DFT results

Ru substituting for Al at the coincidence interface of NiAl(110) with Ru(0001) (most favourable solute site, one atom per 0.93 nm² of interface, 8:15 surface-cell matching, twisted by 30°, Ru lattice strained -0.2% and -2.2%) was studied in r2SCAN meta-GGA (remark: an idealized interface, with no sites tried inside the Ru), where its smallest Ru-Ni spacing around the Ru solute equals 2.56 Å, its smallest Ru-Al spacing around the Ru solute equals 2.58 Å, its Bader charge on the Ru solute atom equals -1.09 e and its V$_{Voronoi}$ of the Ru solute equals 12.4 Å³.